When tetragonal thallium indium telluride is calculated with DD-RSH-CAM with spin-orbit coupling, the theoretical DD-RSH-CAM minimum direct gap minus fundamental gap is 0.02 eV.
We ran DD-RSH-CAM with spin-orbit coupling on AlCdAgTe3 in Cm and found that its theoretical DD-RSH-CAM minimum direct gap minus fundamental gap is 0.00 eV.
When PbBaLi2O4 in I-42m is calculated with DD-RSH-CAM with spin-orbit coupling, the theoretical DD-RSH-CAM minimum direct gap minus fundamental gap is 0.00 eV.
When MgO (magnesia) is calculated with DD-RSH-CAM, the theoretical DD-RSH-CAM minimum direct gap minus fundamental gap is 0.00 eV.
We ran DD-RSH-CAM with spin-orbit coupling on Sr3ScB3O9 in R-3 and found that its theoretical DD-RSH-CAM minimum direct gap minus fundamental gap is 0.07 eV.
We ran DD-RSH-CAM with spin-orbit coupling on ordered Mg0.25Hg0.25Zn0.5S in I-42m and found that its theoretical DD-RSH-CAM minimum direct gap minus fundamental gap is 0.00 eV.
When CaBeO2 in P3121 is calculated with DD-RSH-CAM, the theoretical DD-RSH-CAM minimum direct gap minus fundamental gap is 0.22 eV.
We ran DD-RSH-CAM with spin-orbit coupling on Li2HfO3 (lithium metahafnate) in Cmmm and found that its theoretical DD-RSH-CAM minimum direct gap minus fundamental gap is 0.46 eV.
We ran DD-RSH-CAM with spin-orbit coupling on Ag2SiS3 in Cc and found that its theoretical DD-RSH-CAM minimum direct gap minus fundamental gap is 0.30 eV.
When BiScO3 in C2/c is calculated with DD-RSH-CAM with spin-orbit coupling, the theoretical DD-RSH-CAM minimum direct gap minus fundamental gap is 0.16 eV.
When La2SrSe4 in I-42d is calculated with DD-RSH-CAM with spin-orbit coupling, the theoretical DD-RSH-CAM minimum direct gap minus fundamental gap is 0.00 eV.
We ran DD-RSH-CAM with spin-orbit coupling on Li3Ca2SbO6 in C2/m and found that its theoretical DD-RSH-CAM minimum direct gap minus fundamental gap is 0.03 eV.